We ran DFT (LDA) on the (10-10) face of trigonal Y3AsS2 (P-3m1, no. 164) (13.6 Å film) and found that its work function φ is 3.61 eV.
We ran HSE03 on the (100) surface of Ca4Pd2N (I4/mmm) (9.3 Å film) and found that its work function φ is 2.71 eV.
When the (001) surface of Y3Sc2 (C2/c) (12.4 Å film) is calculated with DFT (LDA), the work function φ is 3.27 eV.
When the (110) surface of Mo2IrCo (P4/mmm) (5.7 Å film) is calculated with HISS, the work function φ is 4.49 eV.
When the (0 1 0) face of orthorhombic ordered Sr0.5Ca0.5Ga (Amm2, no. 38) (6.2 Å film) is calculated with DFT (LDA), the work function φ is 2.11 eV.
When the (001) surface of WPt3Ni (C2/c) (8.8 Å film) is calculated with DFT (r2SCAN), the work function φ is 5.38 eV.
When the (11-20) surface of ZrPdAg (P63/mmc) (7.1 Å film) is calculated with DFT (LDA), the work function φ is 3.93 eV.
When the (0001) face of rhombohedral MnPt3Sb8 (R-3, no. 148) (7.4 Å film) is calculated with hybrid DFT (HSE06) (remark: not the ground state), the work function φ is 4.57 eV.
When the (1 1 0) face of B2 ThSe (20.4 Å film) is calculated with TASK, the work function φ is 0.83 eV.
We ran r2SCAN+SOC on the (1 0 0) face of tetragonal Rh2PtIn (I4/mmm, no. 139) (4.0 Å film) and found that its work function φ is 4.77 eV.
When the (0001) face of rhombohedral Co3Ga4 (R-3m, no. 166) (19.2 Å film) is calculated with DFT (r2SCAN), the work function φ is 4.82 eV.
We ran DFT-PBEsol on the (1 1 0) face of cubic CeSb (Fm-3m, no. 225) (6.6 Å film) and found that its work function φ is 3.26 eV.
When the (11-20) face of rhombohedral RbDyO2 (R-3m, no. 166) (6.9 Å film) is calculated with DFT-PBEsol, the work function φ is 1.74 eV.
We ran HSE12s on the (11-20) face of rhombohedral NiAgAl3 (R3m, no. 160) (4.2 Å film) and found that its work function φ is 4.39 eV.
We ran HSEsol on the (101) surface of Co3Si (I4/mcm) (4.0 Å film) (remark: doubtful) and found that its work function φ is 4.52 eV.
We ran DFT (r2SCAN) on a (001) film of TiZnBi (about 14 Å thick ({001} on the underlying tetragonal axes), with Sn for the outermost Bi) and found that its work function φ is 4.40 eV.